First-principles data

With HSE, we obtain for K4Cu2AsSb (space group Amm2) (-3% uniaxial strain parallel to [100]) a computed electronic band gap of 1.8 eV.
Calculations on CsGaSe2 (space group Immm) (at 8 GPa) with r²SCAN yield a computed electronic band gap of 2.2 eV.
Calculations on chromium heminitride (Cr2N) (space group I4_1/amd) with DFT-LDA yield a computed electronic band gap of 0.0 eV. Measurements on Cr2N (P-31m) find a band gap of 0 eV (metallic, no gap).
With PBEsol+DMFT, we obtain for MnTa3B4 (space group Pmm2) a computed electronic band gap of 0.0 eV.
Calculations on K2VBr6 (space group Fm-3m) (ISPIN = 1) with optB88-vdW yield a computed electronic band gap of 0.0 eV.
With GW (G₀W₀@r2SCAN), we obtain for C10H12N2 (space group Cc) (pressurized to 1.5 GPa) a computed electronic band gap of 4.7 eV.
With BLYP, we obtain for Mo3Co2Cu3 (space group P-62m) a computed electronic band gap of 0.0 eV.
With PBE0, we obtain for NaBeBi (space group P4/nmm) a computed electronic band gap of 1.5 eV.
Calculations on NiTi (space group P-3) (+2% biaxial strain in the (0001) plane) with HSE yield a computed electronic band gap of 0.0 eV. Experiment gives unstrained NiTi (austenite, Pm-3m) a band gap of 0 eV (metallic, no gap).
Calculations on ZrGe5N8 (space group I-4) with HSE yield a computed electronic band gap of 2.8 eV.
Calculations on GdAgOSe (space group P4/nmm) with PBEsol+SOC yield a computed electronic band gap of 0.9 eV.
With PBEsol+DMFT, we obtain for MnTaMoIr (space group F-43m) a computed electronic band gap of 0.0 eV.
With evGW@r2SCAN, we obtain for Ga2BN3 (space group Imm2) (pressurized to 7.5 GPa) a computed electronic band gap of 4.4 eV.
Calculations on Ge2Te (space group Cmcm) (constrained to the Si2Te lattice) with r2SCAN+rVV10 yield a computed electronic band gap of 0.0 eV.
With optB88-vdW, we obtain for SrAg4Zn (space group P-6m2) (+3% equibiaxial strain in (0001)) a computed electronic band gap of 0.0 eV.
Calculations on CoPtCu3Al3 (space group P4mm) with GGA-PBEsol yield a computed electronic band gap of 0.0 eV.